DFT results

formula; system; method; remark; result
amorphous HfO2 with 6.7 OH/nm²; reaction MoOCl4 → MoOCl4* (in which the surface's O-H bond parts), surface cell area 1.19 nm²; HSE06-D3(BJ)//r2SCAN+rVV10; "r2SCAN+rVV10 missed its lab check on barriers; a structure isn't fully relaxed; its electronic state is in doubt; one patch of a glass that a learned potential made; other bonds change too"; transition-state energy (relative to the separated reactants) -0.27 eV
Ru(0001), with a quarter layer of O in hcp hollows (2×2); "reaction HfCl4 → HfCl3* + Cl* at a full inhibitor layer of butanethiol (bound by BuSH → C4H9S* + ½ H2; 5.7 per nm²), 1.76 nm² cell"; r2SCAN+rVV10; "not checked against measurements; the inhibitors move aside, over an unknown barrier; the top may be a constrained point on the way into the layer"; "transition-state energy (relative to the separated reactants) 1.67 eV; activation barrier (from the adsorbed state) 2.02 eV; shift of the transition-state energy by the inhibitor (inhibited less uninhibited surface, each at its best site) 3.97 eV"
tungsten (110) surface with an ordered (2×1) oxygen adlayer in three-fold hollows at half-monolayer coverage; "reaction [C4H9S]* + Hf(NMe2)4 → NMe2* + [C4H9S]Hf(NMe2)3 (Hf(NMe2)4 = tetrakis(dimethylamido)hafnium) at a full inhibitor layer of butanethiol (bound by BuSH → C4H9S* + ½ H2; 5.3 per nm²), surface cell area 1.70 nm²"; r2SCAN+rVV10; "not checked against measurements; an inhibitor lifts off the surface, over an unknown barrier; from a constrained structure, not a true saddle"; "transition-state energy (relative to the separated reactants) 5.49 eV; activation barrier (from the adsorbed state) 6.13 eV"